wurtzite GaN with Mg on 8.33% of the cation sites and Ta on 4.17% of the cation sites, stress-free, one quasi-random Ga42Mg4Ta2N48 cell, lowest unconstrained path found for polarization reversal in 48 formula units by r2SCAN+rVV10 -> cell volume per cation at the saddle point 23.62 Å3, (c/a)_TS 1.639, calculated band gap (at the transition state) 1.97 eV
In-Ga-Zn oxide (amorphous, 2:1:2 metal atomic ratio), O atom (neighbours Ga at 1.95 Å (which has 4 O), Ga at 1.99 Å (4 O), Zn at 2.11 Å (5 O), In at 2.33 Å (5 O); 1.64 Å from the defect) at an O vacancy (charge +2; the missing O was bonded to 2 In, 1 Ga and 1 Zn; nearest metals Ga at 1.6 Å, Zn at 1.9 Å, In at 2.5 Å, In at 2.7 Å and In at 3.3 Å) by r2SCAN (remark: not checked against measurements; a learned potential made the glass; includes a lasting rearrangement of the glass; without the cell's charged background, about 0.2 eV higher per unit of positive charge; with the core hole its sign may differ) -> initial-state O 1s core-level shift (CLS) from the mean O binding energy in the defect-free film 0.85 eV, O 1s binding energy shift in the initial-state approximation, relative to the same atom without the defect 0.58 eV
the reaction CCO* → C2* + O* on Rh(111) precovered with 3.0 CHC per nm², 1.01 nm² cell by optB88-vdW//rev-vdW-DF2 (remark: the same calculation in rev-vdW-DF2 missed its lab check on clean surfaces' barriers) -> forward activation barrier from the adsorbed reactant 2.78 eV, reverse activation barrier from the separately adsorbed products 1.51 eV, change in transition-state energy from the clean surface, with both energies relative to the gas 0.17 eV
sinoite (disilicon dinitride oxide), N-site C, net spin 1 μB at charge 0 and 0 μB at charge -1 by DD-r2SCAN (remark: such barriers missed their lab check, and real ones can be far lower) -> classical barrier for hole capture at charge state -1 (configuration-coordinate diagram) 1.92 eV, E_b (Marcus), hole capture, q = -1 1.72 eV
Cl dopant at the O site of amorphous In-Ga-O with cation ratio In:Ga = 3:1, at an O site originally bonded to Ga at 1.89 Å, Ga at 1.98 Å, In at 2.15 Å, In at 2.45 Å by HISS (remark: a learned potential made the glass; not checked against measurements; one site in one model; one of its charges may have a lower form; the ion has left its site, so it's more like an interstitial near a neutral vacancy; includes a lasting rearrangement of the glass) -> trap depth E_c − E_t (−/+) -1.46 eV
pristine W(110), band of the antisymmetric C-H stretch of CH3 bonded to C (the lower in wavenumber of 2 such; 2 modes per cell) at the reacting site after the step Ru(dmbd)(CO)3 → Ru(dmbd)(CO)2* + CO* (dmbd = 2,3-dimethylbutadiene), 1.1 nm² cell by r2SCAN+rVV10 (remark: such values missed their lab check in r2SCAN+rVV10; the product may have lower forms) -> ω_harm (intensity-weighted mean) 3048 1/cm, anharmonic wavenumber estimated from a Morse potential 2920 1/cm, harmonic vibrational frequency upon H-to-D isotopic substitution 2252 1/cm
non-crystalline Ga-Zn oxide of metal composition Ga:Zn = 5:1, Ga atom (bonded to 5 O; 3.93 Å from the defect) at an O vacancy (charge +2; the missing O was bonded to 2 Ga and 1 Zn; nearest metals Ga at 2.0 Å, Ga at 2.1 Å, Zn at 2.5 Å, Ga at 3.6 Å and Zn at 3.7 Å) by LAK on r2SCAN geometries (remark: such values missed their lab check; a learned potential made the glass) -> ⁷¹Ga quadrupolar coupling constant C_Q 13.8 MHz
wurtzite aluminum nitride (P6₃mc, hexagonal), complex formed by Al-site Mg and Al-site Sc, charge 0, spin 1/2, about Cs symmetry, nucleus: N with 2 Al at 1.84 Å, 1 Mg at 1.99 Å and 1 Sc at 2.05 Å, 3.22 Å from the atom with the most spin by r2SCAN on HSE06 geometries (remark: in a test radical the isotropic part was over 25% off the all-electron value) -> isotropic hyperfine parameter A_iso of ¹⁴N 4.94 MHz, ¹⁴N anisotropic hyperfine constant b (A∥ = a + 2b) 4.71 MHz
reaction tmeda* → CH3N(CH2)CH2CH2N(CH3)CH3* + H* on Al-terminated NiAl(100), tmeda: tetramethylethylenediamine by harmonic transition-state theory on rev-vdW-DF2 (remark: this method missed its lab check on barriers) -> log₁₀ of the forward rate constant k_f (s⁻¹) at 200 °C 2.1, log₁₀ of the forward rate constant k_f (s⁻¹) at 300 °C 4.0, log₁₀ of the forward rate constant k_f (s⁻¹) at 400 °C 5.4, log10 of the reverse reaction rate per site in s⁻¹ at unit coverages and 300 °C -2.9, log10 of the reactive sticking coefficient at 300 °C -0.9
interstitial C atom close to the interface between SiO₂ and 4H-SiC(11̄00), 0.6 Å into the amorphous SiO2 from interface 2, bonded to 1 C + 1 O at charge +2, bonded to 1 C + 2 Si at charge -2 by HSE06 (remark: one site in one model) -> total spin magnetisation in charge state 0 0.00 μ_B, shortest bond distance from the C atom, to a neighbouring O, charge state 0 1.336 angstrom, net atomic charge on the C atom from IAO population analysis, charge state 0 -0.01 e
bare Co(0001) surface, surface Co atom (bonded to 9 Co, and to Cl of the adsorbate; level with the adsorbate-free surface's top heavy atom; one of 9 alike) beside the adsorbed product of the step MoCl3* → MoCl2* + Cl* (earlier: MoCl5 dissociates at its bond to Cl, then the fragment gives Cl to the face), coverage 1.19 per nm² by PBEsol ΔSCF on r2SCAN+rVV10 geometries (remark: its lab check passed, but had no case like this; its calibration, in a metal, may not carry over; the product may have lower forms; about the mean of a spin-split line) -> Co 2p3/2 binding energy (referenced to the Fermi level, calibrated to one measured line) 778.11 eV
TaB2 (P6/mmm), Zn migration by the vacancy mechanism, on Ta's site, paired with a vacancy of Ta by PBEsol on r2SCAN geometries (remark: not checked against measurements; an upper bound; activation energies built on it missed their lab check) -> migration energy in the (001) plane 5.57 eV, upper-bound activation energy for migration in three dimensions 7.95 eV, highest transition-state energy among the impurity hops, referenced to the ground-state impurity–vacancy complex 0.09 eV